CaLaNiCu₃ (space group Cm) by r2SCAN => density 6.38 g cm⁻³, energy relative to the most stable decomposition products 52 meV/atom, cohesive energy of the solid 3.85 eV per atom, DOS at EF 0.45 per eV per atom
Ir2TiSn (space group Fm-3m) by r2SCAN => net magnetic moment μ 0.50 Bohr magnetons per atom